KLiPbSe2 [No. 12]
functional: r2SCAN + SOC
spin splitting of the valence band: 0.00 meV
linear-in-k valence-band spin-splitting parameter: 0.00 eV Å
magnitude of the conduction-band spin splitting: 0.00 meV
conduction-band spin-splitting coefficient α: 0.00 eV Å